| Crystal | Symmetry | Case | Method | Remark | Result | observed |
|---|---|---|---|---|---|---|
| monoclinic CdZn2O3 | Cm | +3% [100] uniaxial strain | HSE06@PBE | - | computed band gap E_g 1.7 eV | - |
| hexagonal LaZn2 | P6/mmm | - | SCAN | - | average DOS within approximately ±0.2 eV of the Fermi level 0.995 states/eV per atom; mean Fermi speed 3.404 10⁵ m/s | - |
| 1T-tantalum(IV) selenide | - | (0001) in-plane biaxial strain of -3% | r2SCAN+rVV10 | - | average DOS within approximately ±0.2 eV of the Fermi level 0.450 states/eV per atom; mean Fermi speed 6.039 10⁵ m/s; strain energy E_s 22.49 meV per atom; average in-plane stress (σ_xx + σ_yy)/2 (tensile > 0) -5.431 GPa | - |
| hexagonal aluminium nitride (AlN) | P-6m2 | - | r2SCAN+rVV10 | doubtful | elastic stiffness coefficient c12 286.4 GPa | - |
| trigonal SnSSe | P3m1 | (0001)-plane biaxial strain: +2.4%, cell clamped out of plane | r2SCAN+D3(BJ) | - | mean NN distance 2.660 Å; shortest Sn–X distance (X in the first shell) 2.620 Å; distance from Sn to its farthest first-shell neighbor 2.716 Å | - |
| rhombohedral K2TaNbO6 | R3m | (0001) in-plane biaxial strain of +1.5% | PBE | - | perpendicular strain ε_⊥ along the (0001) normal -0.698 % | - |
| anatase titanium(IV) oxide | - | (001) in-plane biaxial strain of +2.4% | PBEsol | - | directionally averaged hole effective mass (harmonic mean) 1.374 m_0; strain energy E_s 11.52 meV per atom; average in-plane stress (σ_xx + σ_yy)/2 (tensile > 0) 7.071 GPa | unstrained TiO2 (anatase, I41/amd): hole mass 0.8 m_e (298 K) |
| tetragonal Rh2Ni3Al10 | P4/mmm | (001)-plane biaxial strain: +4.5%, cell clamped out of plane | r²SCAN | - | average DOS within approximately ±0.4 eV of the Fermi level 0.384 states/eV per atom | - |